Simulation summary

- orthorhombic CdAl$_2$SiP$_4$ [Pmn2$_1$]: r²SCAN formation energy -0.52 eV per atom
- trigonal TlPt$_2$S$_3$ [P-3m1]: r²SCAN+rVV10 shear modulus 25 GPa, Young's modulus 63 GPa
- orthorhombic Ba$_3$Pd$_2$ [Pnnm]: r²SCAN volume 36.9 Å³ per atom
- hexagonal NiZn$_3$ [P6$_3$cm]: RPBE (remark: on (11−22)) potential of zero charge in RPBE -0.57 V, double layer's capacitance in RPBE 19.2 μF/cm²
- ScTi3N2 [P63/mmc], (10-10) surface: r²SCAN work function 3.57 eV
- triclinic HfH$_2$TeO$_6$ [P1], (1-10) face: r²SCAN+D4 surface energy 0.85 J/m²
- orthorhombic La$_3$CSb [Pnma], (011) face: r²SCAN work function 2.11 eV
- trigonal LaGd$_5$Al$_6$O$_{18}$ [P321]: r²SCAN volume 10.4 Å³ per atom